DFT results

hydroxylated monoclinic ZrO2(-111) with 4.5 bridging OH nm⁻², reaction [C2H3O2]* + HfCl4 → Cl* + [C2H3O2]HfCl3* at a full inhibitor layer of acetic acid (bound by AcOH + OH* → C2H3O2* + H2O; 4.5 per nm²), less one molecule per cell,, 1.33 nm² cell; r²SCAN+rVV10 (remark: an unconfirmed saddle); atoms-in-molecules (AIM) charge of the reacting Zr atom at the transition state: 2.67 e; atoms-in-molecules (AIM) charge of the reacting O atom at the transition state: -1.30 e; atoms-in-molecules (AIM) charge of the reacting Hf atom at the transition state: 2.60 e; atoms-in-molecules (AIM) charge of the reacting Cl atom at the transition state: -0.68 e